{"formula": "Si–O bond cleavage in SiF3-OSi(OH)2F (a cluster model of SiO2) by F⁻ in aqueous solution", "case": "with 3 extra explicit water molecules and 1 M etchant, via an associative route", "xc": "ωB97M-V/C-PCM//B3LYP-D4", "remark": "this method missed its lab check", "Gibbs energy barrier at 25 °C (largest rise from the reactants or any minimum reached first) [kJ/mol]": 50.9, "log10 of the Eyring rate per bond in s⁻¹ (25 °C, 1 mol/L of etchant)": 3.9}
{"formula": "H3O⁺-mediated Si–O bond hydrolysis in Si(OH)2F–OSiH3 (SiO2 cluster model) in aqueous solution", "case": "no further explicit waters, etchant at 1 mol/L, associative path", "xc": "ωB97M-V/C-PCM//B3LYP-D4", "remark": "this method missed its lab check; with so few waters the separated reactants lie too high, so the etchant seems too reactive", "Gibbs energy barrier at 25 °C (largest rise from the reactants or any minimum reached first) [kJ/mol]": 69.5, "log10 of the Eyring rate per bond in s⁻¹ (25 °C, 1 mol/L of etchant)": 0.6}
{"formula": "aqueous-phase oxidation of Si(SiH3)2(OH)-SiH3 (a model cluster for silicon) by ClO⁻ at the Si-Si bond", "case": "3 extra explicit H2O, [etchant] = 1 M, multistep oxidation pathway", "xc": "r2SCAN-D4/SMD//B3LYP-D4", "remark": "this method missed its lab check", "Gibbs energy barrier at 25 °C (largest rise from the reactants or any minimum reached first) [kJ/mol]": 35.6, "log10 of the Eyring rate per bond in s⁻¹ (25 °C, 1 mol/L of etchant)": 6.6}
{"formula": "HF2⁻ attack on a GeHF2-SiH3 cluster representing SiGe with Ge–Si bond rupture in aqueous medium", "case": "with 3 extra explicit water molecules and 1 M etchant, via an associative route", "xc": "ωB97M-V/C-PCM//B3LYP-D4", "remark": "this method missed its lab check; B3LYP-D4 and ωB97M-V disagree, so the saddle may be misplaced; ωB97M-V's barriers for Ge and SiGe are far above those from measured etch rates", "Gibbs energy barrier at 25 °C (largest rise from the reactants or any minimum reached first) [kJ/mol]": 149.2, "log10 of the Eyring rate per bond in s⁻¹ (25 °C, 1 mol/L of etchant)": -13.3}
{"formula": "scission of the Si-N bond of Si(NH2)2(OH)-NHSiH3 (a Si3N4 model cluster) by H2F3⁻ in aqueous solution", "case": "with 3 extra explicit water molecules and 1 M etchant, via an associative route", "xc": "ωB97M-V/SMD//B3LYP-D4", "remark": "this method missed its lab check; probably overstates the barrier, as another protonated group would leave first; ωB97M-V's Si-N barriers are far below those from measured etch rates", "Gibbs energy barrier at 25 °C (largest rise from the reactants or any minimum reached first) [kJ/mol]": 45.5, "log10 of the Eyring rate per bond in s⁻¹ (25 °C, 1 mol/L of etchant)": 4.8}
{"formula": "the aqueous cleavage of the Si-O bond of Si(CH(CH3)2)(OH)2-OSiH3 (a cluster model of a low-k film or a silane's monolayer) by HF with H3O⁺", "case": "3 further explicit waters, etchant at 1 mol/L, its parts already together, a second alternative to the lowest path found, associative path", "xc": "r2SCAN-D4/SMD//B3LYP-D4", "remark": "this method missed its lab check; a structure keeps a stray imaginary mode", "Gibbs energy barrier at 25 °C (largest rise from the reactants or any minimum reached first) [kJ/mol]": 74.7}
{"formula": "the aqueous cleavage of the In-O bond of In(OH)2(H2O)-OIn(OH)2(H2O) (a cluster model of In2O3) by HO2⁻ (keeping its O-O bond)", "case": "3 further explicit waters, etchant at 1 mol/L, a path on which the metal first binds the new group", "xc": "r2SCAN-D4/SMD//B3LYP-D4", "remark": "this method missed its lab check; the metal has fewer neighbors than in many solids, so may react far more easily than its film; the metal may hold too few waters; ωB97M-V's barriers on metals are below measured ones; forms with a further bridge, which can be much lower, were left out", "Gibbs energy barrier at 25 °C (largest rise from the reactants or any minimum reached first) [kJ/mol]": 41.1, "log10 of the Eyring rate per bond in s⁻¹ (25 °C, 1 mol/L of etchant)": 5.6}
{"formula": "aqueous cleavage of the Si-O bond of Si(OH)3-OH by F⁻ with NH4⁺", "case": "extra explicit H2O: 3, etchant: 1 mol/L, preassociated, mechanism: associative", "xc": "PBE0-D3(BJ)/SMD//B3LYP-D4", "remark": "this method missed its lab check", "Gibbs energy barrier at 25 °C (largest rise from the reactants or any minimum reached first) [kJ/mol]": 56.9, "log10 of the Eyring rate per bond in s⁻¹ (25 °C, 1 mol/L of preassociated etchant)": 2.8}
{"formula": "Ge(OH)3-OSiH3 + H3O⁺ acid hydrolysis reaction (aqueous, Ge-O cleavage, SiGe oxide cluster model)", "case": "with 3 extra explicit water molecules and 1 M etchant, via an associative route", "xc": "LC-ωPBE-D3(BJ)/SMD//B3LYP-D4", "remark": "this method missed its lab check; probably too high, as the hydronium must stay beside the bond", "Gibbs energy barrier at 25 °C (largest rise from the reactants or any minimum reached first) [kJ/mol]": 65.0, "log10 of the Eyring rate per bond in s⁻¹ (25 °C, 1 mol/L of etchant)": 1.4}
{"formula": "oxidation of the In–Sb bond in the InSb cluster model InCl2(H2O)-SbH2 by H2O2 in aqueous solution", "case": "3 extra explicit H2O, [etchant] = 1 M, multistep oxidation pathway", "xc": "PBE0-D3(BJ)/SMD//B3LYP-D4", "remark": "this method missed its lab check; B3LYP-D4 and ωB97M-V disagree, so the saddle may be misplaced; the metal has fewer neighbors than in many solids, so may react far more easily than its film; the metal may hold too few waters; ωB97M-V's barriers on metals are below measured ones", "Gibbs energy barrier at 25 °C (largest rise from the reactants or any minimum reached first) [kJ/mol]": 92.4, "log10 of the Eyring rate per bond in s⁻¹ (25 °C, 1 mol/L of etchant)": -3.4}
{"formula": "hydrolytic cleavage of the silicon–oxygen bond of the low-k organosilicate model compound Si(CH3)(OH)2-OSi(OH)3 by H3O⁺ in aqueous acid", "case": "with 3 extra explicit water molecules and 1 M etchant, via an associative route", "xc": "ωB97M-V/SMD//B3LYP-D4", "remark": "this method missed its lab check; probably too high, as the hydronium must stay beside the bond", "Gibbs energy barrier at 25 °C (largest rise from the reactants or any minimum reached first) [kJ/mol]": 97.2, "log10 of the Eyring rate per bond in s⁻¹ (25 °C, 1 mol/L of etchant)": -4.2, "log10 of the second-order Eyring rate constant per bond in L mol⁻¹ s⁻¹ (25 °C, dilute limit)": -4.2}
{"formula": "Zr-N scission by HF2⁻ at an oxidized Zr nitride surface (aqueous, cluster model Zr(OH)3-NHZr(OH)3)", "case": "3 added explicit waters, c(etchant) = 1 mol/L, via initial addition of the new group to the metal", "xc": "r2SCAN-D4/SMD//B3LYP-D4", "remark": "this method missed its lab check; rough, as its top isn't a saddle; the metal has fewer neighbors than in many solids, so may react far more easily than its film; the metal may hold too few waters; ωB97M-V's barriers on metals are below measured ones; forms with a further bridge, which can be much lower, were left out", "Gibbs energy barrier at 25 °C (largest rise from the reactants or any minimum reached first) [kJ/mol]": 62.3, "log10 of the Eyring rate per bond in s⁻¹ (25 °C, 1 mol/L of etchant)": 1.9}
{"formula": "the aqueous cleavage of the Si-Si bond of Si(OH)3-SiH3 (a cluster model of silicon) by water", "case": "6 further explicit waters, in pure water, associative path", "xc": "ωB97M-V/SMD//B3LYP-D4", "remark": "this method missed its lab check", "Gibbs energy barrier at 25 °C (largest rise from the reactants or any minimum reached first) [kJ/mol]": 90.9, "log10 of the Eyring rate per bond in s⁻¹ (25 °C, in pure water)": -3.1}
{"formula": "the aqueous oxidation of the Si-Si bond of Si(OH)3-SiH3 (a cluster model of silicon) by Cl2", "case": "3 further explicit waters, etchant at 1 mol/L, one-step oxidation", "xc": "ωB97M-V/C-PCM//B3LYP-D4", "remark": "this method missed its lab check", "Gibbs energy barrier at 25 °C (largest rise from the reactants or any minimum reached first) [kJ/mol]": 85.1, "log10 of the Eyring rate per bond in s⁻¹ (25 °C, 1 mol/L of etchant)": -2.1}
{"formula": "OH⁻ attack on a Si(OH)3-OSi(OH)3 cluster representing SiO2 with Si–O bond rupture in aqueous medium", "case": "no further explicit waters, etchant at 1 mol/L, associative path", "xc": "LC-ωPBE-D3(BJ)/SMD//B3LYP-D4", "remark": "this method missed its lab check; with so few waters the separated reactants lie too high, so the etchant seems too reactive", "Gibbs energy barrier at 25 °C (largest rise from the reactants or any minimum reached first) [kJ/mol]": 37.1, "log10 of the Eyring rate per bond in s⁻¹ (25 °C, 1 mol/L of etchant)": 6.3}
{"formula": "aqueous cleavage of the Al-O bond of Al(OH)2(H2O)-OAl(OH)2(H2O) (a cluster model of Al2O3) by oxalic acid", "case": "3 added explicit waters, c(etchant) = 1 mol/L, via initial addition of the new group to the metal", "xc": "ωB97M-V/C-PCM//B3LYP-D4", "remark": "this method missed its lab check; the metal has fewer neighbors than in many solids, so may react far more easily than its film; the metal may hold too few waters; ωB97M-V's barriers on metals are below measured ones; forms with a further bridge, which can be much lower, were left out", "Gibbs energy barrier at 25 °C (largest rise from the reactants or any minimum reached first) [kJ/mol]": 85.4, "log10 of the Eyring rate per bond in s⁻¹ (25 °C, 1 mol/L of etchant)": -2.2}